DFT results

formula, symmetry, functional, result
lanthanum bismuth oxide La10Bi8O27, P1, "the study of doping limits (r2SCAN, against HSE06's band edges)", E_CBM − E_pin for n-type doping 0.83 eV; p-type doping limit relative to the valence band maximum 1.10 eV
(21-31)-oriented COS surface, R3m, r2SCAN+rVV10, surface formation energy 0.10 J/m2